First-principles data

[MACE-MPA-0 (machine-learned potential)] AgAlGeS4 (No. 82): B_0 = 34 GPa